DFT results

PBEsol on HSE06 geometries predicts that Au_Si–H_i in diamond cubic Si (charge -1, spin 1/2, about C1 symmetry, nucleus: Si with 4 Si at 2.36 to 2.37 Å, 5.95 Å from the atom with the most spin) (remark: the isotropic part lacks core polarization) has an isotropic ²⁹Si hyperfine coupling a of -14.4 MHz and an axial ²⁹Si hyperfine coupling b (A∥ = a + 2b) of -3.62 MHz.